{"formula": "hexagonal Na6PBi", "sg": "P-6m2", "case": "(0001) plane strained biaxially by +2.25%, remaining dimensions unchanged", "xc": "GGA-PBEsol", "softest optical mode frequency at q = 0 (negative if unstable) [1/cm]": 49.85}
{"formula": "tetragonal BaPdO2", "sg": "P4/mmm", "xc": "LDA", "ΔEf [eV per atom]": -1.99}
{"formula": "Cu2FCl", "sg": "P4/mmm", "case": "at 2 GPa", "xc": "GGA-PBE", "remark": "doubtful", "DOS near EF (about ±0.2 eV) [states/eV per atom]": 0.056}
{"formula": "β-sodium acid sulfate", "case": "strained +3.6% in shear between [100] and [010]", "xc": "r²SCAN", "average nearest-neighbor distance ⟨dNN⟩ [Å]": 1.447, "shortest bond length from H to its first coordination sphere [Å]": 1.002, "distance from H to its farthest first-shell neighbor [Å]": 1.005}